[a mean-field microkinetic model on rev-vdW-DF2 (worse than guessing on published processes)] Mo deposition on an Mo(321) substrate by thermal ALD with sequential exposures to MoCl4 and then O2, doses: 10 Pa for 2 s then 100 Pa for 10 s, with 5 s purges (remark: this model missed its lab check; every site acts as a step edge in the model; saturation is unsure, as dense layers rebuild the surface; no growth of Mo, with solid MoO2 favoured; that may be false, as this functional puts deposition too far uphill): net per-cycle Mo growth at 100 °C = 0.00 atoms/nm², net per-cycle Mo growth at 200 °C = 0.00 atoms/nm²